Calculated properties

DFT (PBEsol) run on Mo4Mn5CrFe2 (C2/m) (remark: doubtful: the average over energy may be far from the value at the Fermi level itself, and can even change the other way) finished: mean density of states in a window of roughly ±0.4 eV centred on E_F = 1.239 states/eV per atom